Calculated properties

DFT-r2SCAN predicts that an In atom (bonded to 6 O; to 5 O without the defect; 3.89 Å from the defect) at an O vacancy holding two H (charge +2; as one H on metal and a hydroxyl; the missing O was bonded to 2 In and 2 Zn; nearest metals In at 1.9 Å, Zn at 2.1 Å, Zn at 2.2 Å, In at 2.6 Å and Zn at 3.7 Å) in non-crystalline In–Ga–Zn oxide with [In]:[Ga]:[Zn] = 5:1:3 (remark: such values missed their lab check, which had only other elements; a learned potential made the glass) has a quadrupole coupling C_Q of ¹¹⁵In of 346 MHz and a field-gradient asymmetry η of 0.81.

DFT-HSE06 gives an added Al atom (bonded to 5 O at 1.80 to 2.05 Å; 3.1 Å into the amorphous In2O3 from the interface) at Al on In's site with added H (charge +1; 3.5 Å into the amorphous In2O3 from the interface) in a stack of amorphous HfO2 on amorphous In2O3 (remark: one small model of the interface; includes a wider rearrangement of the stack) an intrinsic-atomic-orbital (IAO) charge of Al (ground state) of 1.23 e.

rev-vdW-DF2 predicts that atomic H adsorbed on Si-terminated Mo3Si(110) precovered with 3.7 N(CH3)2 per nm² (1.35 nm² cell) (remark: the search may have missed a lower arrangement of the layer) has a shortest bond from adsorbate H to surface Mo of 1.90 Å.

rev-vdW-DF2 gives the reaction CH2CO* → CH2* + CO* on Ir(100) (remark: this method missed its lab check) an activation barrier from the adsorbed reactant of 0.55 eV and an energy of the transition state relative to the gas-phase reactant of -1.84 eV.

rev-vdW-DF2//r2SCAN+rVV10 gives the reaction WCl5 → WCl4* + Cl* (dissociative adsorption) on unpassivated Al(111) surface (periodic surface cell, 1.10 nm²) (remark: not checked against measurements) an adsorption energy before reaction (negative if bound) of -2.87 eV, a reaction energy (from the separated reactants to the product) of -3.25 eV and a reaction energy (from the separated reactants to the product, at the best site found) of -3.42 eV.

HSE06 on r2SCAN geometries gives an In atom (bonded to 6 O; 3.41 Å from the defect) at interstitial H (charge -1; as a hydroxyl; nearest metals In at 2.6 Å, In at 2.6 Å, In at 2.7 Å, In at 2.7 Å and In at 3.1 Å) in amorphous In-Ga oxide (In:Ga = 3:1) (remark: such values missed their lab check, which had only other elements; a learned potential made the glass; metals trap two of the electrons, and in HSE06 such forms are almost never as stable as charge +1; includes a lasting rearrangement of the glass) a quadrupole coupling C_Q of ¹¹⁵In of 169 MHz.

DFT-r2SCAN gives Y-doped polar orthorhombic HfO2 (Pca2₁) with Y on 6.25% of cation sites and charge-compensating vacancies on 1.56% of O sites (film orientation (001), biaxial strain -3%, one Hf30Y2O63 SQS, switching path: uniform, via Pbcm, oxygen through the cation planes) (remark: not checked against measurements) a switching barrier of 135.8 meV per formula unit, an energy of the reversed state relative to the start, with the dopants left in place of 2.5 meV per formula unit and a spontaneous polarization (half the charge switched along c) of 67.1 μC/cm².

transition-state theory on rev-vdW-DF2//r2SCAN+rVV10 predicts that the reaction N-H* + N-Zr(NMe2)3* → (N)2Zr(NMe2)2* + HNMe2 (later ligand exchange; following N-H* + Zr(NMe2)4 → N-Zr(NMe2)3* + HNMe2; the grafted Zr is bonded to one NH and one NH2 of the surface) on β-Si3N4(0001) terminated with 6.0 NH2 and 6.0 NH groups per nm² (slab area 1.50 nm² per cell) (remark: r2SCAN+rVV10 missed its lab check on barriers; may be largely strain) has a log10 of the rate constant of crossing the barrier in s⁻¹ (100 °C) of 6.1, a log10 of the rate constant of crossing the barrier in s⁻¹ (200 °C) of 7.5, a log10 of the rate constant of crossing the barrier in s⁻¹ (300 °C) of 8.5 and a log10 of the rate constant of crossing the barrier in s⁻¹ (400 °C) of 9.2.

harmonic transition-state theory on r2SCAN+rVV10//rev-vdW-DF2 predicts that the decomposition of RhCl(CO)2* to RhCl(CO)* + CO* on C2H5-covered Al/Rh-terminated RhAl(110) at 4.0 C2H5/nm² (cell cross-section 1.01 nm^2) (remark: the same calculation in rev-vdW-DF2 missed its lab check on clean surfaces' barriers; may be too fast, as any rise to the separated fragments isn't counted) has a log10 of the forward rate constant in s⁻¹ (200 °C) of 10.0, a log10 of the forward rate constant in s⁻¹ (300 °C) of 10.5, a log10 of the forward rate constant in s⁻¹ (400 °C) of 10.8 and a log10 of the reaction probability per collision from the gas (300 °C, if the layer doesn't block it) of 0.0.

DFT-r2SCAN gives the bound O–vacancy pair, with the vacancy on the B site, in hexagonal niobium diboride [P6/mmm, #191] (nearest neighbors of O: 1 B) (remark: the real crystal is probably full of vacancies, unlike this ideal one) a vibrational energy ħω of O in the fixed host (lowest of three modes) of 31 meV, a vibrational energy ħω of O in the fixed host (middle of three modes) of 49 meV and a vibrational energy ħω of O in the fixed host (highest of three modes) of 93 meV.

r2SCAN on HSE06 geometries gives substitutional Zr on the Si site paired with substitutional Zr on the Si site in alpha-quartz silica (charge -1, spin 1/2, about C1 symmetry, nucleus: O with 2 Si at 1.61 to 1.62 Å, 3.58 Å from the atom with the most spin) (remark: a lower, rearranged state exists) a quadrupole coupling eQVzz/h of ¹⁷O of -4.99 MHz and a net spin on the atom (in its Voronoi cell) of 0.021 electrons.

DFT-HSE06 predicts that O_i near the o-HfO2(100)/a-SiO2 interface (host a-SiO2, depth from interface 1: 1.2 Å, bonded neighbors: 2 O at q = +2, 1 Hf and 1 Si at q = -2) (remark: one site in one model; not converged with the cell's size; this method missed its lab check) has an effective correlation energy U (charge -1) of -0.49 eV.

rev-vdW-DF2 predicts that Al(N(CH3)2)(acac) adsorbed on Al/Ru-terminated RuAl(110) (acac: acetylacetonate) has a shortest bond from adsorbate Al to surface Ru of 2.51 Å, a shortest bond from adsorbate Al to surface Al of 2.89 Å, a shortest bond from adsorbate N to surface Ru of 2.25 Å, a longest C-C bond length within the adsorbate of 1.49 Å, a Al-O bond length within the adsorbate of 1.84 Å and a C-O bond length within the adsorbate of 1.30 Å.

PBEsol on HSE06 geometries predicts that substitutional Zn on the Ga site paired with a N vacancy in hexagonal gallium nitride (Q = +1, S = 1/2, point group ~Cs) (remark: this charge is never the stable one) has a net spin on all the Ga atoms of 0.55 electrons, a net spin on all the N atoms of 0.37 electrons and a net spin on all the Zn atoms of 0.08 electrons.

DFT-PBEsol predicts that (Er, F) co-doped rutile TiO2 with 1 Er replacing Ti and 1 F replacing O in 8 formula units (single-domain Cm phase, lowest-energy configuration sampled, clamped at its stress-free lattice, 0 K, parent rutile axes ordered a ≤ b) (remark: the same calculation in r2SCAN+rVV10 missed its lab check; functionals disagree on how polar it is; undoped rutile TiO2 comes out much too soft) has a permittivity between fields of ±1 MV/cm (along b) of 67.5, a polarization induced by 1 MV/cm (along b, in the softer sense) of 5.89 μC/cm² and an energy density stored at 1 MV/cm (along b, in the softer sense) of 2.90 J/cm³.

r2SCAN ΔSCF on r2SCAN+rVV10 geometries gives a Hf atom (bonded to 4 Cl, and to 2 O of the surface) of intact adsorbed HfCl4 on bare β-Ga2O3(010) (coverage 0.73 per nm²) (remark: its lab check passed, but had no case like this; the surface is metastable, as it has a lower form; its calibration, in a metal, may not carry over; at best metastable, as a reacted form is lower; a bond of the surface opens; less sure for a transition metal in a compound) a core-level Hf 4f7/2 binding energy (from the vacuum level of the adsorbate-free surface, calibrated to one measured line) of 23.08 eV.